At the RPBE level, Al3In2P3As2 in R3m ((0001)-plane biaxial strain: +0.8%) shows a conduction-band effective mass of 0.10 m_e.
At the DFT (PBE) level, Zn2MgTe3 in Imm2 (under biaxial strain of +3% in the (001) plane, other dimensions fixed) shows a conduction-band effective mass of 0.10 m_e.
According to DFT (PBEsol), GeC5 in P3m1 ((0001)-plane biaxial strain: -1.2%) has a conduction-band effective mass of 0.44 m_e.
At the PBE+D3(BJ) level, W3MoSe6Te2 in P3m1 (+1.5% biaxial strain in the (0001) plane) (remark: doubtful) shows a conduction-band effective mass of 0.58 m_e.
At the GFN1-xTB (tight binding) level, GeTi3O8 in P312 (under uniaxial strain of -4.5% in the [0001] direction, other dimensions fixed) shows a conduction-band effective mass of 2.48 m_e.
At the DFT (PBE) level, GaInN2 in Cm (remark: doubtful) shows a conduction-band effective mass of 0.10 m_e.
At the GLLB-SC level, lithium chloride in P6_3/mmc shows a conduction-band effective mass of 0.50 m_e.
According to vdW-DF2, Sr2TiGeO6 in Fm-3m (remark: doubtful) has a conduction-band effective mass of 1.63 m_e.
At the DFT-LDA level, InGaS3 in Cm (+1.5% biaxial strain in the (010) plane, other dimensions held) shows a conduction-band effective mass of 0.16 m_e.
According to GLLB-SC, MoWSe4 in P-6m2 ((0001)-plane biaxial strain: +1%) has a conduction-band effective mass of 0.66 m_e.
At the DFT (r2SCAN) level, Hf3N2O3 in Cmcm (uniaxial strain ε = +2.25% along [001]) shows a conduction-band effective mass of 0.91 m_e.
According to PBEsol+D3(BJ), Ga5AlN6 in P3m1 (-0.5% biaxial strain in the (0001) plane) has a conduction-band effective mass of 0.19 m_e.
According to GLLB-SC, an ultrathin sheet of GeSSe (with the lattice vectors of SnSSe) has a conduction-band effective mass of 0.35 m_e.
According to DFT (PBE), GaIn3Cu4O8 in P2/m (P = 3 GPa) has a conduction-band effective mass of 0.49 m_e.
According to DFT (r2SCAN), TiHfMg4Se8 in P222_1 (remark: doubtful) has a conduction-band effective mass of 1.21 m_e.
At the DFT (PBEsol) level, FePCl in Pmn2_1 shows a conduction-band effective mass of 0.70 m_e.
According to DFT (r2SCAN), Ga2SeS in P6_3mc ((0001)-plane biaxial strain: +0.75%) (remark: doubtful) has a conduction-band effective mass of 0.18 m_e.
According to PBE+D3(BJ), Y4O4SeTe in C2/m has a conduction-band effective mass of 2.61 m_e.
According to GFN1-xTB (tight binding), GeSi2N4 in R3m (uniaxial strain ε = +2.4% along [1-100]) has a conduction-band effective mass of 0.47 m_e.
At the DFT (PBE) level, ferroelectric LiTaO3 in R3c (-2.4% biaxial strain in the (0001) plane) shows a conduction-band effective mass of 1.04 m_e.
According to DFT (PBEsol), lonsdaleite (carbon) in P6_3/mmc ((0001)-plane biaxial strain: -2%) has a conduction-band effective mass of 0.37 m_e. In experiments on unstrained C (diamond, Fd-3m), the electron mass is 0.386 m_e (single crystal, conductivity, time-resolved cyclotron resonance).
According to DFT (PBEsol), YLa3O6 in P3m1 ((0001)-plane biaxial strain: +1%) has a conduction-band effective mass of 1.19 m_e.
According to rev-vdW-DF2, SI in Aea2 has a conduction-band effective mass of 0.74 m_e.
At the DFT (PBE) level, Zn5MgO6 in P31m ((0001)-plane biaxial strain: -1.5%) shows a conduction-band effective mass of 0.19 m_e.